Simulation summary

## trigonal SrGe₂Te₃ (space group P3̄m1, #164)
DFT-HSE06 results
theoretical smallest direct gap: 1.591 eV

## rhombohedral SnCuAu₂ (space group R3m, #160)
DFT-HSE06 results
formation energy: -0.03 eV atom⁻¹

## monoclinic Zn₄Au₄Y₂CaSr (space group C2/m, #12), biaxially strained by +2.4% in the (001) plane
DFT-PBEsol results
strain-induced change in total energy: 7.337 meV atom⁻¹
mean in-plane normal stress in the tension-positive convention: 2.273 GPa

## LN-type TiZnO₃, biaxially strained by +3% in the (0001) plane
DFT-PBEsol results
strain-induced change in total energy: 20.95 meV atom⁻¹
mean in-plane normal stress in the tension-positive convention: 10.72 GPa

## trigonal SnGeSi (space group P3m1, #156)
optB88-vdW results
density of electronic states g(E) within roughly 0.2 eV on either side of the Fermi level: 0.050 states/eV per atom

## BaCu2Al (space group P63/mmc)
MS0 results
density of electronic states g(E) within roughly 0.2 eV on either side of the Fermi level: 0.522 states/eV per atom

## orthorhombic MoHfGe (space group Pnma, #62), under biaxial strain of +4.5% in the (100) plane, other dimensions fixed
DFT-HSE06 results
theoretical electronic band gap: 0.00 eV

## rhombohedral AgSr₂P (space group R3̄m, #166)
DFT (LDA) results
average volume per atom: 29.9 A^3/atom

## zinc-blende GaN, uniaxial strain ε = +3% along [111]
DFT (LDA) results
strain-induced change in total energy: 11.22 meV atom⁻¹
uniaxial tensile stress (negative in compression): 10.75 GPa

## trigonal Ir₉Nb₂Ti (space group P3̄m1, #164)
DFT-r2SCAN results
polycrystalline longitudinal sound velocity: 5.796 km s⁻¹
transverse acoustic velocity vT in polycrystalline form: 3.407 km s⁻¹
θD from the mean sound velocity: 459.0 K

## MgLa2Y (space group P4mm), -1.6% biaxial strain in the (001) plane
DFT-HSE06 results
remark: without LO-TO splitting
highest optical phonon frequency at Γ: 212 cm⁻¹

## Rb3YBr6 (space group R-3)
DFT-HSE06 results
remark: without LO-TO splitting
highest optical phonon frequency at Γ: 183 cm⁻¹

## Cr2IrRh (space group P4/mmm)
DFT-HSE06 results
density of electronic states g(E) within roughly 0.4 eV on either side of the Fermi level: 0.543 states/eV per atom
maximum zone-centre vibrational frequency of the computational cell: 246.0 cm⁻¹

## AuGeSb (space group P3m1)
DFT-r2SCAN results
bulk elastic modulus: 82 GPa

## trigonal In₆NP₂As₃ (space group P3m1, #156), biaxially strained by +2% in the (0001) plane
DFT-PBEsol results
remark: without LO-TO splitting
highest optical phonon frequency at Γ: 484 cm⁻¹

## orthorhombic AlGa₃N₂P₂ (space group Cmm2, #35)
DFT-HSE06 results
average volume per atom: 15.3 A^3/atom

## ScSbSe (space group P4/nmm)
MACE-MPA-0 (machine-learned potential) results
elastic modulus C44: 22.58 GPa
ν_VRH: 0.251
polycrystalline longitudinal sound velocity: 4.236 km s⁻¹
transverse acoustic velocity vT in polycrystalline form: 2.441 km s⁻¹
θD from the mean sound velocity: 279.0 K

## tetragonal Ta₂ScLuO₈ (space group I4̄m2, #119)
mBJ results
theoretical smallest direct gap: 5.028 eV

## tetragonal SrLiNaSiO₄ (space group I4̄, #82), biaxially strained by -1% in the (001) plane
DFT-r2SCAN results
average volume per atom: 11.8 A^3/atom

## tetragonal AlKSe₂ (space group I4̄2d, #122)
DFT (LDA) results
hole effective mass (harmonic mean over directions): 0.606 mₑ
elastic modulus C11: 76.45 GPa
elastic modulus C12: 27.07 GPa
elastic modulus C13: 21.69 GPa
elastic modulus C33: 26.00 GPa
elastic modulus C44: 15.26 GPa

## hexagonal Au₃Mo (space group P6₃/mmc, #194), same cell size and shape as MoIr₃
TPSS results
density of electronic states g(E) within roughly 0.2 eV on either side of the Fermi level: 0.946 states/eV per atom

## tetragonal Zn₃CdS₄ (space group P4̄m2, #115)
HSE12+SOC results
lowest ω_opt(Γ) (< 0 if imaginary): 59.34 cm⁻¹

## tetragonal CoPt₂Mo (space group P4/mmm, #123)
EAM (force field) results
lowest ω_opt(Γ) (< 0 if imaginary): 73.77 cm⁻¹

## Ta3W5 (space group Pmm2)
DFT-PBEsol results
remark: without LO-TO splitting
highest optical phonon frequency at Γ: 242 cm⁻¹

## Td-WSe₂
HSE06+D3(BJ) results
remark: doubtful: it includes the strain energy of another functional's geometry
energy relative to the 2H phase: 128.8 meV atom⁻¹

## hexagonal Pd₅Ru (space group P6̄2m, #189), uniaxial strain ε = +3% along [112̄0]
DFT-PBEsol results
density of electronic states g(E) within roughly 0.2 eV on either side of the Fermi level: 1.888 states/eV per atom
strain-induced change in total energy: 7.796 meV atom⁻¹
uniaxial tensile stress (negative in compression): 5.603 GPa

## tetragonal HfZnN₂ (space group I4̄2d, #122), under biaxial strain of +2.4% in the (001) plane, other dimensions fixed
HSEsol results
theoretical smallest direct gap: 3.831 eV

## tetragonal Ag₅Au (space group P4/mmm, #123)
DFT-HSE06 results
remark: doubtful: it includes the strain energy of another functional's geometry
formation energy: -0.02 eV atom⁻¹

## orthorhombic AlCrS₃ (space group Cmc2₁, #36)
DD-r²SCANH results
theoretical electronic band gap: 2.21 eV

## Na2YInO4 (space group P2/m)
SevenNet-l3i5 (machine-learned potential) results
G_VRH: 48.35 GPa
VRH Young's modulus: 121.8 GPa
ν_VRH: 0.259
polycrystalline longitudinal sound velocity: 5.569 km s⁻¹
transverse acoustic velocity vT in polycrystalline form: 3.176 km s⁻¹
θD from the mean sound velocity: 440.4 K

## YAuGe (space group P63mc)
MACE-MPA-0 (machine-learned potential) results
remark: without LO-TO splitting
highest optical phonon frequency at Γ: 188 cm⁻¹

## orthorhombic PtCs₂P₂ (space group Cmcm, #63)
DFT (LDA) results
electron effective mass: 0.57 mₑ